First-principles data

- O-precovered Ru(0001) (11.8 O per nm²) with adsorbed Ru(CH2CHCHCH), surface cell area 1.02 nm²: r2SCAN+rVV10//rev-vdW-DF2 (remark: the same calculation in rev-vdW-DF2 missed its lab check on clean surfaces) formation energy (against Ru(s), CH4(g) and H2(g)) 5.96 eV
- Mo(N(CH3)2) adsorbed on Mo(110) precovered with 10.7 O per nm², surface cell area 1.12 nm²: RPBE//rev-vdW-DF2 (remark: the same calculation in rev-vdW-DF2 missed its lab check on clean surfaces; the layer rearranges into a higher form than its reference, and a lower one may exist; the layer has a lower arrangement that the search missed) formation energy (against Mo(s), CH4(g), NH3(g) and H2(g)) 3.45 eV, change in adsorption energy from the clean surface (positive if weaker) 0.57 eV